First-principles data

Compound, Symmetry, Case, Theory, Remark, Result, expt.
Cs5Hg19, "I4/m, #87", -, r2SCAN+rVV10, -, net magnetization 0.00 Bohr magnetons per atom, -
YGe3, Cmcm, (010) surface, "PET-MAD, on structures that it relaxed and DFT didn't", "on the Y side of (010), next to Y", "dissociative adsorption barrier of gas-phase H2 (MLIP, on MLIP-relaxed structures) 0.31 eV; dissociation barrier of adsorbed H2 (MLIP, on MLIP-relaxed structures) 0.40 eV; H2 dissociation TS energy from a machine-learning potential on structures it optimized 0.31 eV; E_ads(dissociated H2, adjacent fragments, MLIP//MLIP) -0.99 eV", -
rhombohedral C60 polymer (C), -, -, DD-r2SCANH, -, calculated bandgap 1.64 eV, "C (diamond, Fd-3m): band gap 5.47 eV (undoped)"
Sr2Al3Ge, "R-3m, #166", -, r2SCAN meta-GGA, -, density 3.98 g cm⁻³; cohesive energy Ec 3.39 eV atom⁻¹; density of states at the Fermi level 0.411 per eV per atom, -
MgIn2S4, Fd-3m, -, HSE06 with spin-orbit coupling, -, difference between the direct and fundamental band gaps (HSE06+SOC) 0.00 eV; HSE06 band gap reduction due to spin-orbit coupling 0.02 eV, -
beta-Ta, P42/mnm, dilute Y solute, r2SCAN meta-GGA, -, enthalpy of solution of Y substituting for Ta 1.82 eV; solution energy of Y on the Ta site at saturation 1.82 eV; change in supercell volume on replacing one tantalum atom with yttrium 7.7 Å^3, -
Ti2Zn2Al (100) surface, "Cmmm, #65", -, r2SCAN meta-GGA, -, workfunction 4.45 eV, -
Th5RuSb3, P63/mcm, (0001) surface, r2SCAN+rVV10, -, surface energy 1.35 J m⁻², -